Computed values

At the rev-vdW-DF2 level, Ti4Rh3Au5 intermetallic (#12) (remark: doubtful: it includes the strain energy of another functional's geometry) shows a ΔH_mix relative to TiRh2 (Cmmm) and TiAu2 (Cmmm) of -8.991 meV atom⁻¹.